Compound  Space group  System  Functional  Result
VCo3Al2  P4/mmm, no. 123  -  PBEsol+SOC  average DOS within approximately ±0.2 eV of the Fermi level 0.738 states/eV per atom; maximum local spin moment 0.687 μ_B; largest single-atom μ_orb (magnitude) 0.021 μ_B
YHfGe  P4/nmm, no. 129  -  PET-OMAD-S (machine-learned potential)  GH 46.44 GPa; E_Hill 117.9 GPa; c11 130.7 GPa; c12 82.63 GPa; c13 44.81 GPa; c33 162.7 GPa
LaInF6  Fm-3m  -  r2SCAN+D4  average ε∞ 1.960; direction-averaged n(0) 1.400; ne − no 0.000
LaCoSb2  P4/nmm, no. 129  -  AM05  average DOS within approximately ±0.2 eV of the Fermi level 0.674 states/eV per atom; spin polarization near EF -1.15 %; maximum local spin moment 0.872 μ_B
Ag2HfI6  R-3  on the lattice of Na2HfI6  evGW0@r2SCAN  theoretical energy band gap 3.10 eV
ordered MgSe0.25Te0.75  I-42m, no. 121  (001) in-plane biaxial strain of +1.6%  PET-OMat-S+D3(BJ) (machine-learned potential)  V/N 31.3 Å^3/atom
ordered Cd0.5Mg0.5S0.75Se0.25  Pmm2, no. 25  under an applied pressure of 3 GPa  PBEsol  lowest q = 0 optical phonon frequency ν_opt (minus sign if imaginary) 39.42 cm⁻¹; average ε∞ 5.292; direction-averaged n(0) 2.300
CoNi3Ga4Ge4  I-42m, no. 121  -  r2SCAN  average DOS within approximately ±0.4 eV of the Fermi level 0.459 states/eV per atom; largest normal-mode wavenumber at the simulation cell's Brillouin-zone center 268.9 cm⁻¹; mixing enthalpy with respect to P4/nmm CoGaGe and P4/nmm NiGaGe 14.26 meV/atom